First-principles data

Task: estimate the r²SCANh result for Ag8 Al7 Ho1 O16 (No. 164) (remark: 4f levels left out).
Answer: computed electronic band gap 2.63 eV